{"formula": "(100)-oriented MgLaRhGe2 surface", "sg": "I-4m2", "case": "t_film = 12.5 Å", "xc": "HSEsol", "work function Φ [eV]": 3.62}
{"formula": "MgSc3In2", "case": "(110) film, about 8 Å thick, with Ga for the outermost In", "xc": "DFT-PBEsol", "avg. NN distance rNN [Å]": 2.953, "thickness d from the bottommost to the topmost atom [Å]": 5.170, "shortest interatomic distance between a substituted site and the remainder of the film [Å]": 2.927}
{"formula": "SrS3", "case": "(100) film, about 13 Å thick, with O for the outermost S", "xc": "DFT-PBEsol", "avg. NN distance rNN [Å]": 2.136, "shortest interatomic distance between a substituted site and the remainder of the film [Å]": 1.609}
{"formula": "Ti2MoGe6", "sg": "C222", "xc": "DFT-PBEsol", "density of states within about 0.4 eV of the Fermi energy [states/eV per atom]": 0.365}
{"formula": "CuIn2", "sg": "I4_1/acd", "case": "neutral v(In) defect (11-fold site), Cu-rich case, periodic cell with 24 atoms", "xc": "hybrid DFT (HSE06)", "remark": "doubtful: it includes the strain energy of another functional's geometry", "ΔEf [eV]": 0.90}
{"formula": "BaRhCu2", "sg": "R-3m", "case": "(11-20) surface, 4.3 Å film", "xc": "DFT (r2SCAN)", "work function Φ [eV]": 3.50}
{"formula": "Mg3CrPt12", "sg": "P4/mmm", "xc": "DFT (r2SCAN)", "lattice constant a [Å]": 3.916, "unit-cell parameter c [Å]": 15.70}
{"formula": "(001)-oriented NbGaF6 surface", "sg": "Fm-3m", "case": "t_film = 4.5 Å", "xc": "DFT (LDA)", "E_vac − E_VBM [eV]": 8.53}
{"formula": "ScV2", "sg": "I4/mmm", "xc": "SevenNet-l3i5 (machine-learned potential)", "cell volume per atom [Å³/atom]": 16.5}
{"formula": "(110)-oriented IrRhZnAl surface", "sg": "F-43m", "case": "t_film = 10.5 Å", "xc": "vdW-DF3-opt2", "remark": "doubtful: it includes the strain energy of another functional's geometry", "surface energy per unit area [J m-2]": 2.27}
{"formula": "Y3IrPdAgIn3", "sg": "P3", "case": "neutral In vacancy, 27-atom cell, from the pure elements", "xc": "PET-MAD-S 1.6 (machine-learned potential)", "ΔEf [eV]": 1.22}
{"formula": "K2MoO3S", "sg": "C2/m", "xc": "HISS", "calculated largest Eg near the Fermi energy [eV]": 4.631, "calculated gap between the highest occupied and lowest unoccupied levels [eV]": 4.631}
{"formula": "ordered CuS0.5Te0.5", "sg": "P4mm", "case": "two-dimensional (2D) nanosheet, N = 4 layers", "xc": "DFT (LDA)", "density of states within about 0.2 eV of the Fermi energy [states/eV per atom]": 0.663}
{"formula": "(010)-oriented V4W5 surface", "sg": "C2/m", "case": "t_film = 8.6 Å", "xc": "hybrid DFT (HSE06)", "calculated band gap [eV]": 0.00}
{"formula": "(010)-oriented Mg2GaGe surface", "sg": "P2_1/m", "case": "t_film = 6.0 Å", "xc": "DFT (r2SCAN)", "avg. NN distance rNN [Å]": 2.634, "extent of the slab's atomic coordinates along the surface normal [Å]": 4.449, "minimum interatomic distance [Å]": 2.496}
{"formula": "In2AlPAs2", "sg": "I-4m2", "case": "Te(As) defect, doped with 10% tellurium", "xc": "DFT (LDA)", "calculated largest Eg near the Fermi energy [eV]": 0.315, "calculated gap between the highest occupied and lowest unoccupied levels [eV]": 0.000}
{"formula": "Ge2Si", "sg": "Cm", "case": "neutral Ge-on-Si antisite (site 1 of 4), 72-atom cell, Ge-rich", "xc": "DFT (LDA)", "remark": "doubtful: it includes the strain energy of another functional's geometry", "ΔEf [eV]": 0.03}
{"formula": "Na3Ca2TaO6", "sg": "Fddd", "case": "(001) surface, 14.6 Å film", "xc": "MVS", "electron affinity χ [eV]": 0.39}
{"formula": "Pt7Ag6", "sg": "R-3m", "xc": "DFT (r2SCAN)", "lattice constant a [Å]": 5.299, "unit-cell parameter c [Å]": 27.37}
{"formula": "TiIrGe", "sg": "Pnma", "case": "(010) surface, 7.9 Å film", "xc": "MS-B86bl", "electron affinity χ [eV]": 4.31}
{"formula": "LaTa2Ru3", "sg": "P4/mmm", "case": "neutral Ru(Ta) defect, periodic cell with 24 atoms", "xc": "MS-PBEl", "density of states within about 0.4 eV of the Fermi energy [states/eV per atom]": 0.696}
{"formula": "stannite Cu2ZnGeS4", "sg": "I-42m", "case": "P substituting for Cu, 1 in 10", "xc": "DD-RSH-CAM", "calculated largest Eg near the Fermi energy [eV]": 1.605, "calculated gap between the highest occupied and lowest unoccupied levels [eV]": 1.605, "experiment": "undoped Cu2ZnGeS4 (stannite, I-42m): band gap 2.25 eV (300 K, direct)"}
{"formula": "TiSn2O6", "sg": "P4_2/mnm", "case": "F(O) defect (site 2 of 2), 1 of 24 replaced", "xc": "hybrid DFT (HSE06)", "calculated largest Eg near the Fermi energy [eV]": 2.612, "calculated gap between the highest occupied and lowest unoccupied levels [eV]": 0.977, "total spin moment per cell [μB]": 1, "largest atomic spin magnetic moment [μB]": 0.738}
{"formula": "Ag2In3", "sg": "C2/m", "case": "(100) surface, 13.5 Å film", "xc": "DFT (r2SCAN)", "work function Φ [eV]": 4.06}
{"formula": "TiBi2", "sg": "Fddd", "xc": "DFT-PBEsol", "density of states within about 0.4 eV of the Fermi energy [states/eV per atom]": 0.593}
{"formula": "CV2", "sg": "P-3m1", "case": "Ru(V) defect, 1 of 18 replaced", "xc": "DFT (r2SCAN)", "energy of substitution [eV]": 1.00}
{"formula": "ZrGeO4", "sg": "I41/amd", "case": "(110) surface, 9.5 Å film", "xc": "DFT-PBEsol", "calculated lowest direct bandgap [eV]": 3.598}
{"formula": "Ca2NF", "sg": "Fd-3m", "xc": "DFT-PBEsol", "heat of formation [eV/atom]": -2.11}
{"formula": "In4Al4As3Sb5", "sg": "Cm", "case": "neutral As-on-Al antisite (next to 1 As and 3 Sb), 32-atom cell, from the pure elements", "xc": "PET-MAD-S 1.6 (machine-learned potential)", "ΔEf [eV]": 1.74}
{"formula": "Ir7Ga", "sg": "Fm-3m", "case": "neutral C(i) defect, Ga-rich case, periodic cell with 32 atoms", "xc": "OFR2", "remark": "doubtful: it includes the strain energy of another functional's geometry", "ΔEf [eV]": 2.51}
{"formula": "(010)-oriented ordered NiGe0.5Si0.5 surface", "sg": "Pmc2_1", "case": "t_film = 11.3 Å", "xc": "DFT (r2SCAN)", "calculated band gap [eV]": 0.00}
{"formula": "MgYRh2Sn2", "sg": "C2/m", "xc": "DFT (LDA)", "calculated band gap [eV]": 0.00}